Crystal & Symmetry & Case & lab value & Method & Remark & Magnetization M [μ_B/atom] \\
\hline
GdCo$_{3}$B$_{2}$ & P6/mmm, #191 & - & saturation moment per atom = 1.15 μB & AM05 & - & 1.16 \\
AgCrP$_{2}$Se$_{6}$ & C2, #5 & - & - & r2SCAN+rVV10 & - & 0.30 \\
CeOTe & P3m1, #156 & ε$_{biax}$ = -1.6% in the (11-20) plane & - & LDA & - & 0.01 \\
MnCl$_{2}$ & - & 2D sheet & - & revPBE & not the ground state & 1.67 \\
Ti$_{10}$Co$_{3}$Sb$_{3}$ & P-62m, #189 & - & - & PBE & - & 0.00 \\
CrFeBP & Pmn2$_{1}$, #31 & - & - & PBE+D2 & - & 0.48 \\
TiVO$_{4}$ & I-4m2, #119 & +3.6% axial strain along [001] at fixed cross-section & - & PBEsol & - & 0.17 \\
K$_{3}$Re$_{2}$OBr$_{10}$ & I4/mmm, #139 & - & - & LAK & - & 0.19 \\
Ti$_{2}$CoAl & P4/mmm, #123 & - & - & PBEsol & - & 0.09 \\
MnSb & P6$_{3}$/mmc, #194 & - & saturation moment per atom = 1.75 μB (0 K) & PBEsol & - & 1.49 \\
TiV$_{3}$O$_{6}$ & R3m, #160 & - & - & PBE & - & 0.08 \\
MnBi$_{2}$Se$_{2}$Te$_{2}$ & - & 2D sheet & - & PBE & - & 0.71 \\